According to r2SCAN ΔSCF on HSE06 geometries, a Hf atom (bonded to 5 O at 1.98 to 2.25 Å; 2.0 Å from the defect's centre; 2.7 Å into the amorphous HfO2 from the SiO2/HfO2 interface nearest the channel's upper face) at an O vacancy (charge 0; 3.5 Å into the amorphous HfO2 from the SiO2/HfO2 interface nearest the channel's upper face) in a stack of HfO₂-on-SiO₂ dielectric stack on the (001) surface of silicon (remark: atoms' shifts narrowly missed their lab check; one small model of the interface; a final state kept from drawing electrons into an empty level; the frozen core made Hf's shifts 21% too large in test molecules) has a Hf 4f core-electron binding energy shift (ΔCEBE), zeroed at the interior average of the amorphous HfO₂ film without the defect of -1.08 eV.

According to HSE06 ΔSCF, a Hf atom (bonded to 6 O at 2.02 to 2.39 Å and 1 N at 2.10 Å; bonded to the added N; 1.3 Å into the monoclinic HfO2 from the interface) at an O vacancy with added N (charge -1; 0.3 Å into the monoclinic HfO2 from the interface) in a stack of HfO₂ (monoclinic, (001) orientation) on SiO₂ (amorphous) (remark: atoms' shifts narrowly missed their lab check; one small model of the interface; the frozen core made Hf's shifts 21% too large in test molecules) has a Hf 4f XPS peak shift on the binding-energy scale, measured from the mean position inside the defect-free monoclinic-phase HfO₂ of -0.61 eV.

According to r2SCAN ΔSCF, the complex formed by a La-for-Hf substitution and a C-for-O substitution in ordered Hf₀.₅Zr₀.₅O₂ (space group Pc, #7) (polar orthorhombic phase, Hf and Zr in alternate (001) planes, charge -1, on the O site with 2 Hf at 2.12 to 2.24 Å and 2 Zr at 2.15 to 2.26 Å, atom: Hf with 6 O at 2.02 to 2.26 Å and 1 C at 2.13 Å, 2.1 Å from the defect) (remark: such values missed their lab check, which had only other elements; the frozen core may make Hf's shifts 10 to 20% too large) has a Hf 4f core-electron binding energy shift (ΔCEBE) relative to the pristine lattice of -0.98 eV, an initial-state Hf 4f binding-energy shift with respect to the pristine crystal of -0.74 eV and a final-state contribution to the Hf 4f core-level shift relative to the perfect crystal of -0.24 eV.